With SevenNet-0 (machine-learned potential), we obtain for Pt substituting for Ru in MgRu2Ge2 (P4/mbm) (1 in 12) a substitutional energy of -0.5 eV.
Calculations on monoclinic Mo3Zr2Ge4 (#14) with PET-OMat-S (machine-learned potential) yield a polycrystalline shear modulus in the Voigt-Reuss-Hill approximation of 72.11 GPa, an isotropic Young's modulus in the Voigt–Reuss–Hill (VRH) scheme of 188.1 GPa, a Poisson's ratio (Voigt–Reuss–Hill average) of 0.304, a polycrystalline longitudinal sound velocity of 5.545 km/s, a transverse sound velocity vt of the polycrystalline aggregate of 2.942 km/s and a Debye characteristic temperature from elastic data of 381.8 K.
Calculations on a (110) film of La3AuZn2 (about 8 Å thick) with DFT (r2SCAN) yield a work function φ of 3.1 eV.
With DFT (r2SCAN), we obtain for the orthorhombic ZnMg2Si(010) surface (#38) (5.8 Å thick) an average distance from each atom to its closest neighbor of 2.540 angstrom, a slab thickness between the outermost nuclei of 3.986 angstrom and a shortest interatomic distance d_min of 2.375 angstrom.
With AM05, we obtain for tetragonal MgSr2S2Br2 (#139) a computed E_gap of 2.5 eV.
Calculations on the orthorhombic Sn2Ni3Sb(110) surface (#63) (11.8 Å thick) with DFT (r2SCAN) yield a work function φ of 4.6 eV.
With DFT (PBEsol), we obtain for La6AlTe2 (P-62m) an elastic stiffness constant C33 of 67.06 GPa, an elastic stiffness constant C44 of 24.42 GPa, a Poisson's ratio (Voigt–Reuss–Hill average) of 0.334, a polycrystalline longitudinal sound velocity of 3.391 km/s, a transverse sound velocity vt of the polycrystalline aggregate of 1.694 km/s and a Debye characteristic temperature from elastic data of 180.8 K.
Calculations on the tetragonal PdRb2H4(100) surface (#136) (8.7 Å thick) with DFT (r2SCAN) yield a specific surface energy of 0.2 J m-2.
Calculations on orthorhombic Li2H6SO3 (#38) with SG4 yield an orientationally averaged effective hole mass (harmonic average) of 1.190 m_0.
Calculations on monoclinic Ga4YMg2 (#15) with PET-OMat-S (machine-learned potential) yield a lowest zone-center optical phonon frequency (negative if imaginary) of 53.22 cm^-1.
With r²SCAN+rVV10, we obtain for Sn8Se5S3 (P1) a crystal density of 5.678 g cm⁻³, an average distance from each atom to its closest neighbor of 2.669 angstrom, an a-axis lattice constant of 7.566 angstrom, a lattice constant b of 7.588 angstrom, a lattice parameter c of 8.231 angstrom and an average bond length from S to its 3 closest atoms of 2.654 angstrom.
With optB88-vdW, we obtain for a V_Ba⁰ center (8-fold site) in orthorhombic PtBa3As4 (#71) (simulation box of 40 atoms) a computed energy of the lowest unoccupied state relative to the highest occupied state of 0.000 eV.